strontium lutetium oxide (SrLu2O4) [No. 227] | r2SCAN shifted to the HSE06 gap | direct absorption edge (α = 10 μm⁻¹) 5.96 eV | direct absorption coefficient at 589 nm 0.00 per μm | ideal solar cell efficiency for a 0.5 μm thick absorber with direct absorption only 0.0 %
Rb3CrH6 [Fm-3m] | r2SCAN shifted to the HSE06 gap | direct absorption edge (α = 10 μm⁻¹) 6.00 eV | direct absorption coefficient at 589 nm 0.00 per μm | ideal solar cell efficiency for a 0.5 μm thick absorber with direct absorption only 0.0 %
Na3Np2TiS6 [No. 12] | r2SCAN shifted to the HSE06 gap | direct absorption edge (α = 10 μm⁻¹) 1.30 eV | ideal solar cell efficiency for a 0.5 μm thick absorber with direct absorption only 22.9 %
cubic Ba2BiTaO6 | r2SCAN shifted to the HSE06 gap + SOC | direct absorption edge (α = 10 μm⁻¹) 3.61 eV | direct absorption coefficient at 589 nm 0.00 per μm | ideal solar cell efficiency for a 0.5 μm thick absorber with direct absorption only 4.0 %
FrPaO3 [Pm-3m] | r2SCAN shifted to the HSE06 gap | direct absorption edge (α = 10 μm⁻¹) 5.27 eV | direct absorption coefficient at 589 nm 0.00 per μm | ideal solar cell efficiency for a 0.5 μm thick absorber with direct absorption only 0.0 %
NaSrCoH6 [F-43m] | r2SCAN shifted to the HSE06 gap | direct absorption edge (α = 10 μm⁻¹) 6.12 eV | direct absorption coefficient at 589 nm 0.00 per μm | ideal solar cell efficiency for a 0.5 μm thick absorber with direct absorption only 0.0 %
Cs2AgYCl6 [No. 225] | r2SCAN+rVV10 shifted to the HSE06 gap | direct absorption edge (α = 10 μm⁻¹) 5.81 eV | direct absorption coefficient at 589 nm 0.00 per μm | ideal solar cell efficiency for a 0.5 μm thick absorber with direct absorption only 0.0 %
MgSc2O4 [No. 227] | r2SCAN shifted to the HSE06 gap | direct absorption edge (α = 10 μm⁻¹) 6.27 eV | direct absorption coefficient at 589 nm 0.00 per μm | ideal solar cell efficiency for a 0.5 μm thick absorber with direct absorption only 0.0 %
Cs2NaPCl6 [No. 225] | r2SCAN+rVV10 shifted to the HSE06 gap | direct absorption edge (α = 10 μm⁻¹) 3.74 eV | direct absorption coefficient at 589 nm 0.00 per μm | ideal solar cell efficiency for a 0.5 μm thick absorber with direct absorption only 0.6 %
CuClF10 [P21/c] | r2SCAN+rVV10 shifted to the HSE06 gap | direct absorption edge (α = 10 μm⁻¹) 2.02 eV | ideal solar cell efficiency for a 0.5 μm thick absorber with direct absorption only 23.2 %
rubidium hexafluoroiridate(V) (RbIrF6) [No. 2] | r2SCAN shifted to the HSE06 gap | direct absorption edge (α = 10 μm⁻¹) 2.03 eV | ideal solar cell efficiency for a 0.5 μm thick absorber with direct absorption only 6.0 %
YSGG (YSGG) | r2SCAN shifted to the HSE06 gap | direct absorption edge (α = 10 μm⁻¹) 7.03 eV | direct absorption coefficient at 589 nm 0.00 per μm | ideal solar cell efficiency for a 0.5 μm thick absorber with direct absorption only 0.0 %
ZrI2Cl [No. 38] | r2SCAN+rVV10 shifted to the HSE06 gap | direct absorption edge (α = 10 μm⁻¹) 1.16 eV | ideal solar cell efficiency for a 0.5 μm thick absorber with direct absorption only 21.1 %
Ba2CoTeO6 [No. 225] | r2SCAN+U shifted to the HSE06 gap | direct absorption edge (α = 10 μm⁻¹) 4.61 eV | direct absorption coefficient at 589 nm 0.00 per μm | ideal solar cell efficiency for a 0.5 μm thick absorber with direct absorption only 0.5 %
HgThF6 [No. 225] | r2SCAN shifted to the HSE06 gap + SOC | direct absorption edge (α = 10 μm⁻¹) 6.08 eV | direct absorption coefficient at 589 nm 0.00 per μm | ideal solar cell efficiency for a 0.5 μm thick absorber with direct absorption only 0.0 %
BiSbOS2 [No. 129] | r2SCAN shifted to the HSE06 gap + SOC | direct absorption edge (α = 10 μm⁻¹) 0.75 eV | direct absorption coefficient at 589 nm 59 per μm | ideal solar cell efficiency for a 0.5 μm thick absorber with direct absorption only 7.3 %